DFT results

When GaCoF₆ [R3̄, #148] is calculated with r2SCAN (remark: doubtful: the run may have ended in a false, metastable or unconverged electronic or spin state), the density of states within about 0.2 eV of the Fermi level is 0.653 states/eV per atom and the spin polarisation near the Fermi level is -100 %.